Simulation summary

W2MoSe3STe2 in P1, P1 order with 46% unlike pairs by PET-OMat-S+D3(BJ) (machine-learned potential) -> energy of formation -0.5 eV per atom
Pb4STe3 in R-3m, R3m order with 25% unlike pairs by PET-OMat-S (machine-learned potential) -> energy of formation -0.4 eV per atom